Simulation summary

formula; space group; system; functional; remark; defect formation energy [eV]
MnAs2O6; P-31m; neutral interstitial manganese (Mn(i)), 27-atom supercell, referenced to the pure elements; GGA-PBEsol; doubtful: it includes the strain energy of another functional's geometry; 2.11